Computed values

| crystal | case | functional | remark | result |
|---|---|---|---|---|
| GaN (gallium mononitride) | F–F complex (F_N–F_N), charge +1, spin 1/2, about C1 symmetry, nucleus: Ga with 3 N at 1.97 to 1.99 Å and 1 Ga at 2.51 Å, 3.13 Å from the atom with the most spin | DD-PBE0 on HSE06 geometries | this charge is never the stable one; the sign means little, as η is near 1 | CQ(⁶⁹Ga) 20.2 MHz |
| beta-gallium sesquioxide | Os at the Ga position (Os_Ga), charge +1, spin 1, on the Ga site with 6 O at a mean 2.00 Å, about Cs symmetry, nucleus: Ga with 6 O at 1.92 to 2.09 Å, 3.11 Å from the atom with the most spin, mean of 2 alike | PBEsol on HSE06 geometries | - | CQ(⁶⁹Ga) 10.3 MHz; spin density integrated over the atom's Voronoi cell -0.002 electrons |